crystal	symmetry	system	functional	remark	ΔHf [eV per atom]	observed
tetragonal NaLiZnTe2	I-4m2	-	PBEsol	-	-0.70	-
cubic TiIr7	Fm-3m	-	LDA	-	-0.37	-
MnWB	P4/mbm	-	r2SCAN	doubtful	-0.23	-
trigonal Ca2TeF2	P-3m1	-	r2SCAN	-	-3.18	-
hexagonal LuAu2	P6/mmm	-	rev-vdW-DF2	doubtful: it includes the strain energy of another functional's geometry	-0.70	-
tetragonal Tl2NbSCl5	I4mm	-	rMS-RPBEl	doubtful: it relaxed to a cell whose proportions differ from the given one's by over 8%	-1.03	-
Y3Cu3SeS5	P31m	-	r2SCAN	-	-1.60	-
Pd2CuGe	Fm-3m	-	PBEsol	-	-0.35	-
cubic Mo6IrRh	Pm-3	-	r²SCAN+SOC	-	-0.05	-
triclinic Ir2AlInO8	P-1	-	PBEsol	-	-1.43	-
monoclinic Sr2YScAu4Zn4	C2/m	-	PET-OMat-S (machine-learned potential)	-	-0.63	-
orthorhombic CaCu2Sn2	Cmcm	-	r2SCAN	-	-0.30	-
monoclinic SnGeSSe	P2/m	-	PBEsol	-	-0.34	-
VSnPtSe6	Cm	spins ferromagnetic	r²SCAN+D3(BJ)	doubtful: it includes the strain energy of another functional's geometry	-0.50	-
cubic PtO	Fm-3m	-	MACE-MPA-0 (machine-learned potential)	-	0.40	PtO (P42/mmc): formation enthalpy = -71.6 kJ/mol (298 K)
CdHg3PbSe5	Imm2	-	PET-MAD-S 1.6 (machine-learned potential)	-	-0.38	-
orthorhombic Ti3MoZn2	Cmmm	-	r²SCAN+SOC	-	-0.23	-
C56H62Ge2	P-1	-	SCAN+rVV10	doubtful: it includes the strain energy of another functional's geometry	-0.06	-
Hg5Se4Te	R3m	-	r2SCAN	-	-0.22	-
triclinic C10H6Cl2CuI4N2	P-1	-	r²SCAN+D3(BJ)	-	-0.07	-
tetragonal Ti3Ir	P4/mmm	-	LDA	doubtful: it includes the strain energy of another functional's geometry	-0.52	-
rhombohedral MgPb4S3Se2	R3m	-	r2SCAN	-	-0.70	-
monoclinic Au3InSbBi	P21/m	-	MACE-MPA-0 (machine-learned potential)	-	-0.08	-
UCo4B	P6/mmm	-	MACE-MPA-0 (machine-learned potential)	-	-0.26	-
tetragonal Ti2NiLi5	I4/mmm	-	r²SCAN+rVV10	-	0.33	-
AuAgF6	P-3	-	SevenNet-l3i5+D3(BJ) (machine-learned potential)	doubtful: it relaxed to a cell whose proportions differ from the given one's by over 8%	-1.00	-
tetragonal LaIr2Zn2	I4/mmm	-	HSE06	-	-0.46	-
wurtzite InN	-	-	MACE-MPA-0 (machine-learned potential)	-	0.03	formation enthalpy = -21 kJ/mol, or -0.109 eV/atom (wurtzite, 298 K)
CaTiH5	Imma	-	HSE06	-	-0.26	-
RuPt2CoGe2	P-6m2	-	LDA	-	-0.16	-
hexagonal EuFe5	P6/mmm	-	PET-OMat-S (machine-learned potential)	-	0.17	-
monoclinic SrCd2F6	C2/m	-	PBEsol+D3(BJ)	doubtful: it includes the strain energy of another functional's geometry	-2.70	-